Computed values

Task: estimate the G₀W₀@r2SCAN (with r2SCAN's spin-orbit coupling added) result for PbCl2-type BaBrCl [Pnma].
Answer: smallest direct bandgap in single-shot GW (G₀W₀) with spin–orbit effects 7.43 eV and calculated offset of the smallest direct gap above the band gap in G0W0 with SOC 0.00 eV

Experimentally, Ag3Sn (Pmmn) has a density of 9.93 g/cm³ (Cu3Ti type (oP8)).
Q: What does DFT-PBEsol give for ε-Ag₃Sn?
A: The ρ is 10.11 g/cm3, the decomposition energy ΔEd (compound minus competing phases) is -17 meV/atom and the density of states at the Fermi level is 0.27 per eV per atom.